DFT results

free-standing (010) slab of monoclinic (P21/c) Hf0.5Zr0.5O2 with 6 cation layers, Hf planes alternating with Zr planes, NH3 coverage: 2 per 27 Å² cell on each face by HSE06 on r2SCAN+rVV10 geometries (remark: not checked against measurements; sensitive to the arrangement of H; the k-mesh can miss a band edge) -> bulk-referenced EA on the higher-vacuum-level side of the slab 0.11 eV, E_vac − E_CBM(bulk) at the face with the lower vacuum level 0.03 eV
freestanding rutile-type SnO2 (P42/mnm) nanosheet with (001) faces and a thickness of 11 cation layers, adsorbate-free by one-shot HSE06 on r2SCAN+rVV10 orbitals and geometries (remark: not checked against measurements; a one-shot gap may be too wide; the k-mesh can miss a band edge) -> electron affinity E_vac − EC (avg. of both sides) 5.21 eV, calculated electronic band gap (counting any surface states) 2.31 eV
free-standing (-101) slab of monoclinic (P21/c) HfO2 with 8 cation layers, uncapped, biaxial strain: -1.5% by r2SCAN+rVV10 (remark: not checked against measurements; the k-mesh can miss a band edge) -> EA (bulk band edge, mean of both faces) 2.46 eV
free-standing slab model of the anatase (I41/amd) TiO2 (100) surface containing 8 cation layers, after in-plane lattice relaxation, areas referred to the as-cut slab, bare surfaces by one-shot HSE06 on r2SCAN+rVV10 orbitals and geometries (remark: not checked against measurements; one-shot gaps come out too wide in this compound; the k-mesh can miss a band edge) -> EA (bulk band edge, mean of both faces) 4.01 eV